DFT results

V_O carrying 2 extra H atoms near the Al₂O₃/GaN(0001) heterointerface, 2.7 Å deep in a-Al₂O₃ on Ga-face GaN (0001), interface 1 by HSE06 (remark: one site in one model; the passivant doesn't stay bonded at the defect; the defect moves or rebonds away from this site) → net spin moment of the cell at charge +3 1 μB, largest atomic Hirshfeld spin population, on Ga, charge state +3 0.34 μB
Si vacancy near the SiO₂ interface with fully relaxed (001)-oriented Si₀.₇₅Ge₀.₂₅, 3.8 Å from interface 1 on the Si₀.₇₅Ge₀.₂₅ side, at a site with 1 Ge and 3 Si nearest neighbours by HSE06 (remark: one site in one model; the carrier is trapped on other atoms nearby; its rebonding leaves an atom further out short of a bond; the defect moves or rebonds away from this site) → net spin moment of the cell at charge -2 0.00 μB, minimum cross-vacancy Si-Ge distance, q = -2 2.33 Å